Simulation summary

Si(100)-2×1 saturated with one OH and one H per dimer (OH groups aligned on one side of the row), band of the Mo-O stretch of O bonded to Mo and Si (mixed with the Si-O stretch of O bonded to Mo and Si; one mode per cell) at the reacting site before the step O-H* + O-MoO2Cl* → (O)2MoO2* + HCl (earlier: MoO2Cl2 binds at O-H and loses Cl as HCl), 1.2 nm² surface cell
functional: rev-vdW-DF2
mean length of the stretching bonds: 1.842 Å

amorphous InGaZnO_x (In/Ga/Zn molar ratio 1/2/1), O atom (neighbours Zn at 1.91 Å (which has 4 O), Ga at 1.97 Å (4 O), Zn at 2.11 Å (5 O), In at 2.15 Å (6 O); 3.38 Å from the defect) at an O vacancy holding one H (charge 0; as H on metal; the missing O was bonded to 1 In, 1 Ga and 1 Zn; nearest metals Zn at 1.7 Å, Ga at 2.0 Å, In at 2.6 Å, Ga at 3.1 Å and Ga at 3.3 Å)
functional: DFT (r2SCAN)
remark: not checked against measurements; a learned potential made the glass; it may ionize in a larger cell; this form is never the stable one in HSE06
isotropic ¹⁷O hyperfine coupling: -47.3 MHz
principal ¹⁷O hyperfine value (smallest in size): -39.7 MHz
principal ¹⁷O hyperfine value (middle in size): -39.8 MHz
principal ¹⁷O hyperfine value (largest in size): -62.3 MHz

monoclinic zirconia, defect pair of a Nb-for-Zr substitution and a C-for-O substitution, lowest-energy configuration for each charge state
functional: DD-r²SCAN
remark: not checked against measurements
lowest principal value of the elastic dipole (positive if it expands the crystal) (charge -1, Fermi level at the valence band top): -1.3 eV
middle principal value of the elastic dipole (positive if it expands the crystal) (charge -1, Fermi level at the valence band top): 1.6 eV
highest principal value of the elastic dipole (positive if it expands the crystal) (charge -1, Fermi level at the valence band top): 5.3 eV

copper (Cu) (Fm-3m), (111) cleavage with Bi replacing Cu atoms at the fracture plane, bismuth sheet concentration 2.01/nm², equivalent to 1 in every 9 primitive planar cells, neutral supercell, split at an interlayer distance of 2.06 Å
functional: r²SCAN+rVV10 on r²SCAN geometries
remark: the same calculation in r2SCAN missed its lab check
change in the relaxed work of separation per Bi atom (its segregation energy from the crystal to the new surface, negative if it embrittles): -2.90 eV
relative change in the relaxed work of separation (from the pure crystal's): -25.0 %

amorphous In-Ga-O with In:Ga = 2:1, Ga atom (neighbours O at 1.84, 1.88, 1.98 and 2.04 Å; H at 1.77 Å; nearest metal In at 3.30 Å; 1.77 Å from the defect) at an O vacancy holding one H (charge +1; as H on metal; the missing O was bonded to 1 In and 2 Ga; nearest metals Ga at 1.8 Å, Ga at 2.0 Å, In at 2.6 Å, In at 3.3 Å and In at 3.3 Å)
functional: LAK on r²SCAN geometries
remark: such values missed their lab check; a learned potential made the glass
quadrupole coupling C_Q of ⁷¹Ga: 11.8 MHz
field-gradient asymmetry η: 0.67

amorphous InGaZnO_x (In/Ga/Zn molar ratio 5/1/6), O atom (neighbours Zn at 1.96 Å (which has 4 O), Zn at 2.02 Å (4 O), Zn at 2.08 Å (3 O), In at 2.26 Å (6 O); 2.35 Å from the defect) at an O vacancy (charge 0; the missing O was bonded to 4 Zn; nearest metals Zn at 1.6 Å, Zn at 1.6 Å, Zn at 1.7 Å, Zn at 2.1 Å and Ga at 3.5 Å), 1 eV broadening, energies calibrated against the measured ZnO peak
functional: r²SCAN with half a core hole
remark: such values missed their lab check; a learned potential made the glass
onset of the O K-edge absorption (where the cross-section reaches 0.25 Mb): 531.83 eV
centroid of the O K-edge absorption (over 528 to 548 eV): 538.36 eV
peak energy of the O K-edge absorption (1st of 2 peaks): 534.4 eV
peak energy of the O K-edge absorption (2nd of 2 peaks): 543.5 eV

reaction Al(acac)Cl2* → AlCl2* + acac* on Al/Cu-terminated η2-CuAl(001) (axes b < c < a), acac: acetylacetonate
functional: RPBE//rev-vdW-DF2
remark: the saddle has no imaginary mode on a rigid slab; the barrier may be too low, as DFT didn't follow the whole path
activation barrier from the adsorbed reactant: 1.39 eV
energy of the transition state relative to the gas-phase reactant: 0.90 eV

gaseous Co(CO)4, name: tetracarbonylcobalt
functional: binary-encounter-Bethe (BEB) theory on G0W0 levels//ωB97X-D3(BJ)
remark: not checked against measurements
peak total electron-impact ionization cross section: 15.7 Å²
electron energy at the peak of the ionization cross section: 101 eV